Calculated properties

r2SCAN gives GaLuTeO6 (P312) an electrons per atom (filled shells, O 2p) of 5.0 and a band centre from the valence band top (filled shells, O 2p) of -2.14 eV. r2SCAN predicts that ZnB2H8 (I4122) has a mean Bader charge (Zn) of 1.15 e, a mean Bader charge (B) of 1.77 e and a mean Bader charge (H) of -0.59 e. r2SCAN+rVV10 gives Zn2TeO3Cl2 (Pccn) an electrons per atom (filled shells, Cl 3p) of 5.7, a band centre from the valence band top (filled shells, Cl 3p) of -1.64 eV, an electrons per atom (filled shells, O 2p) of 5.1 and a band centre from the valence band top (filled shells, O 2p) of -2.93 eV. r2SCAN+U gives Cu3ErPb2Sr2O8 (P4/mmm) (remark: 4f levels left out) an energy above hull of 18 meV/atom, a density of 7.85 g/cm³, a net moment without 4f moments of 0.00 μB per formula unit and a formation energy with spin-orbit coupling of -1.976 eV/atom. r2SCAN+rVV10 predicts that Ta2Bi2SrO9 (Cmc21) has an energy of formation of -2.54 eV per atom. HSE06 predicts that NaN4H12B (Cc) has a theoretical band gap of 6.78 eV. r2SCAN+U gives Fe2B2O5 (P-1) a hole mass (along a) of 4.6 m_e. r2SCAN gives Ir2Ni6Ge (P-1) a net spin moment (with spin-orbit coupling) of 3.20 μB per formula unit. r2SCAN+rVV10 gives TcAgTlCl6 (P-31c) an energy above hull of 65 meV/atom, a cohesive energy of 3.23 eV/atom, a density of 4.12 g/cm³ and a formation energy with spin-orbit coupling of -0.984 eV/atom. r2SCAN predicts that InMgSrBa (F-43m) has a nearest neighbours (Ba–In) of 3.64 Å, a nearest neighbours (Ba–Mg) of 3.64 Å and a nearest neighbours (Sr–Mg) of 3.64 Å. r2SCAN+U+rVV10 gives NiAg2Br6 (P21/c) a plasma frequency of 1.11 eV, a rms Fermi velocity of 1.88 ×10⁵ m/s, a resistivity times mean free path of 81.8 ×10⁻¹⁶ Ω m², a lowest plasma frequency of 0.55 eV, a highest plasma frequency of 1.50 eV and a resistivity times mean free path along best axis of 48.5 ×10⁻¹⁶ Ω m². r2SCAN gives ScFe4Si2 (Pnnm) a states at the Fermi level of 0.49 per eV per atom.